Simulation summary

2H delafossite AuAlO2, (10-10) surface plane, against: TiO2 by HSE06, with the vacuum from r2SCAN -> ionization energy (HSE06) 5.51 eV, depth of the HSE06 conduction band minimum below the vacuum level 3.73 eV
tetragonal YNi4Zn2 (P42/mnm, tetragonal), H(i) by r²SCAN -> binding energy of a single interstitial H atom 0.37 eV, effective volume of one added hydrogen atom 1.9 Å3, change in total magnetization of the cell upon insertion of one H atom 0.00 μ_B